First-principles data

With r2SCAN, we obtain for BaAg6O4 (Pnna, #52) (absolute temperature 300 K) a median mean free path of heat carriers of 4.5 nm, a median phonon group velocity (heat-carrying modes) of 1.0 km s⁻¹ and a κ-weighted median phonon relaxation time of 3.9 ps. Calculations on orthorhombic inverse perovskite Ca3SiO (Pnma, #62) (absolute temperature 600 K) with r2SCAN yield a median mean free path of heat carriers of 2.0 nm, a median phonon group velocity (heat-carrying modes) of 2.8 km s⁻¹ and a κ-weighted median phonon relaxation time of 0.74 ps.